First-principles data

1. amorphous SiO2 surface bearing 4.1 OH groups per nm², reaction [C4H12NSi]* + Mo(C6H6)2 → [C4H12NSi]Mo(C6H6)* + C6H6 at a full inhibitor layer of bis(dimethylamino)dimethylsilane (bound by SiMe2(NMe2)2 + H* → SiC4H12N* + C2H7N; 2.1 per nm²), supercell area of 1.45 nm²: r²SCAN+rVV10 (remark: not checked against measurements; a structure isn't fully relaxed; one patch of a glass that a learned potential made; the slab has a lower form) reaction energy including product desorption, relative to the separated reactants 1.95 eV
2. clean W(110), reaction [CH2O]* + Mo(cht)(CO)3 → [CH2O]Mo(cht)(CO)2* + CO (Mo(cht)(CO)3 = tricarbonyl(cycloheptatriene)molybdenum) at a full inhibitor layer of trimethoxy(propyl)silane (bound by Si(nPr)(OMe)3 → SiC5H13O2* + CH2O* + ½ H2; 2.0 per nm²), supercell area of 1.48 nm²: rev-vdW-DF2//r²SCAN+rVV10 (remark: not checked against measurements; the separated products may be too high) reaction energy including product desorption, relative to the separated reactants 1.43 eV
3. dissociation of adsorbed Ru(C2H5) into Ru* and C2H5* on Ru(0001): r²SCAN+rVV10//rev-vdW-DF2 (remark: this method puts whole depositions too far uphill) energy of reaction with all species adsorbed separately 0.07 eV
4. decomposition of adsorbed RhO(hfac) to adsorbed RhO and adsorbed hfac on Rh(211), hfac: hexafluoroacetylacetonate: r²SCAN+rVV10//rev-vdW-DF2 (remark: this method puts whole depositions too far uphill; the slab's lower magnetic state isn't used) energy of reaction with all species adsorbed separately -0.18 eV
5. reaction step from Al(CH3)2* and MoO2Cl2* to Al(CH3)2Cl* and MoO2Cl* on the Mo(321) facet: rev-vdW-DF2 (remark: this method puts whole depositions too far uphill) energy of reaction with all species adsorbed separately 0.00 eV
6. amorphous Al2O3 surface bearing 7.2 OH groups per nm², reaction Hf(NEtMe)4 → HfC12H32N4(H)* (in which the surface's O-H bond parts, with what it took from the surface in brackets; Hf(NEtMe)4 = tetrakis(ethylmethylamido)hafnium), supercell area of 2.22 nm²: ωB97M-V//r²SCAN+rVV10 (remark: not checked against measurements; one patch of a glass that a learned potential made; the slab has a lower form) ΔE, separated reactants → adsorbed products -2.58 eV
7. clean TiN(100) surface, reaction [C4H7O]* + HfCl4 → Cl* + [C4H7O]HfCl3* at a full inhibitor layer of butanal (bound by butanal → C4H7O* + ½ H2; 5.6 per nm²), less one molecule per cell,, supercell area of 1.78 nm²: rev-vdW-DF2//r²SCAN+rVV10 (remark: not checked against measurements; in the adsorbed product the ligand only bridges to the surface) ΔE, separated reactants → adsorbed products -1.59 eV
8. Si3N4 (amorphous, surface NH2: 4.3 nm⁻², surface NH: 4.3 nm⁻²), etch step (*N)3Si(NH2) + HF(g) + H2O(g) → (*N)3SiF + H2O(g) + NH3(g) (HF replacing NH2, with H2O as the proton's relay), reacting Si initially has N nearest neighbors at 1.73, 1.73, 1.79 and 1.79 Å and loses its bond to the one at 1.73 Å, 1.16 nm² cell: RPBE//r²SCAN+rVV10 (remark: not checked against measurements; its edge-sharing tetrahedra may be unusually reactive; one patch of a glass that a learned potential made; one site of one small amorphous model; the surface is metastable, as it has a lower form) energy of reaction for infinitely separated reactants and products -1.16 eV, final-state energy relative to the separated reactants (products still adsorbed) -1.35 eV, energy to remove the two co-adsorbed product molecules to the gas phase 0.19 eV
9. hydroxylated monoclinic HfO2(-111) with 2.3 terminal and 2.3 bridging OH/nm², reaction O-HfBr3* + H2O → O-HfBr2(OH)* + HBr (co-reactant's ligand exchange; following O-H* + HfBr4 → O-HfBr3* + HBr; the grafted Hf is bonded to two O and one OH of the surface), surface supercell of 1.31 nm²: r²SCAN+rVV10 (remark: not checked against measurements; other bonds change too) E_rxn (separated products vs. separated reactants) 0.21 eV, reaction energy excluding product desorption (separated reactants to adsorbed products) -0.42 eV, product desorption energy 0.63 eV
10. reaction P2* → 2 P* on Si-terminated C54-TiSi2(111): rev-vdW-DF2 (remark: not checked against measurements) energy of reaction with all species adsorbed separately -0.16 eV
11. Si(100)-(2×1):H with one H per dimer atom, reaction HfCp(OMe)3 → Hf(C5H5)(OMe)2* + OMe* (opening one of the surface's Si-Si bonds; HfCp(OMe)3 = (cyclopentadienyl)trimethoxohafnium), supercell area of 1.18 nm²: HSE06-D3(BJ)//r²SCAN+rVV10 (remark: not checked against measurements) ΔE, separated reactants → adsorbed products 0.92 eV
12. surface reaction CHCHCHCHC_ads → CHCHCHC_ads + CH_ads over Ir(111): rev-vdW-DF2 (remark: not checked against measurements) energy of reaction with all species adsorbed separately -0.05 eV